With rev-vdW-DF2, we obtain for the reaction RuO(C6H6)* → Ru(C6H6)* + O* on Ru(10-15) (remark: this method missed its lab check; a bond is so stretched that an adsorbate may be little more than its pieces; the barrier may be too low, as DFT didn't follow the whole path) an activation energy from the adsorbed reactant of 0.28 eV.

Calculations on the loss of one F atom from adsorbed SiF₂CH₃ to the Mo(110) surface, leaving SiFCH₃* and F* with optB88-vdW//rev-vdW-DF2 (remark: the same calculation in rev-vdW-DF2 missed its lab check) yield an activation energy from the adsorbed reactant of 0.53 eV.

Calculations on the reaction BHCl* → BCl* + H* on Rh(111) with optB88-vdW//rev-vdW-DF2 (remark: the same calculation in rev-vdW-DF2 missed its lab check; the saddle is mainly another motion than the bond's breaking) yield an activation energy from the adsorbed reactant of 0.05 eV.